- LaAlO3 in non-crystalline form, reaction Al-O + NH3 → Al-NH2 + H-O of one molecule with one Al-O bond, one typical bond, r(Al–O) = 1.76 Å, CN(attacked Al) = 4 O, CN(leaving O) = 2 Al + 1 La, θ at O = 120°, 134° relative to the bond: r2SCAN+rVV10 (remark: not checked against measurements; a learned potential made the glass; other bonds change too; the search is unsure in glasses with a metal) energy of the molecular precursor state relative to the gas-phase molecule plus the empty glass 1.72 eV
- HfSiO4 in non-crystalline form, reaction Hf-O + H2S → Hf-SH + H-O of one molecule with one Hf-O bond, at one representative 2.07 Å Hf–O bond, attacked Hf coordinated by 6 O, leaving O by 1 Si and 2 Hf at 100° and 141° to that bond: r2SCAN+rVV10 (remark: not checked against measurements; a learned potential made the glass; the search is unsure in glasses with a metal) energy of the molecular precursor state relative to the gas-phase molecule plus the empty glass 1.14 eV